Computed values

Crystal & Space group & Functional & Remark & Highest zone-center phonon frequency [cm⁻¹] \\
\hline
KTlCdSnTe4 & I222 & PET-OMat-S (machine-learned potential) & without LO-TO splitting & 182 \\